Formula; Case; Method; Remark; Cl 2p3/2 core ionization energy (relative to the vacuum level of the surface with no adsorbate, calibrated using one experimental peak) [eV]
amorphous HfO2 with a surface OH density of 6.7 nm⁻²; Cl atom (bonded to Ga, and to Hf of the surface) of intact adsorbed GaCl3, 0.84 nm⁻² coverage; HSE06 ΔSCF on r²SCAN+rVV10 geometries; "its lab check passed, but had no case like this; one small patch, and a learned potential made the glass; a bond of the surface opens"; 203.70